## MnCu2SiS4 (space group I-42m), Ga atom occupying a Si lattice site, 1 out of 5
PBEsol+DMFT results
max. long-lived d moment (PM state): 4.771 Bohr magnetons
highest instantaneous on-site magnetic moment of the d electrons: 4.796 Bohr magnetons

## Pt3Ca4 (space group R-3m)
HSE06 results
calculated bandgap energy: 0.00 eV

## Nb3B2 (space group P4/mbm), Mo atom occupying a Nb lattice site (6-fold site), 1 out of 18
HSE06 results
substitutional energy: 0.44 eV

## gallium(III) antimonide (space group R-3m), (0001) surface plane, slab thickness = 14.2 Å
r²SCAN results
surface formation energy: 0.72 J m⁻²

## Cu3Ni2Pt (space group Cm), (010) surface plane, slab thickness = 5.2 Å
HSE06 results
density of states within about 0.2 eV of the Fermi energy: 0.257 states/eV per atom
DOS spin polarization near EF: 2.53 %
maximum site-projected spin moment: 1.020 Bohr magnetons

## CrB2 (space group R-3m), (11-20) surface, 7.2 Å film
r²SCAN results
density of states within about 0.2 eV of the Fermi energy: 0.324 states/eV per atom
DOS spin polarization near EF: 31.78 %
maximum site-projected spin moment: 1.835 Bohr magnetons

## CrZnPO5 (space group P-1), Au atom occupying a Zn lattice site, 1 out of 4
HSE06 results
calculated maximum gap around the Fermi energy: 1.974 eV
calculated HOMO-LUMO energy gap ΔEHL: 1.170 eV
net spin magnetization integrated over the cell: 1 Bohr magnetons
maximum site-projected spin moment: 2.511 Bohr magnetons

## Ag2Te2S (space group P-1)
r²SCAN results
density of states within about 0.4 eV of the Fermi energy: 0.385 states/eV per atom